DFT results

At the HSE06 level, BeZn3Al4Sb4Te4 (space group #6) shows a birefringence at 248 nm on HSE06's bands of 0.234 and a refractive index at 248 nm on HSE06's bands of 2.95.

According to HSE06, Pb5Cu2Se6 (space group Cm) has a birefringence at 248 nm on HSE06's bands of 0.421 and a refractive index at 248 nm on HSE06's bands of 1.66.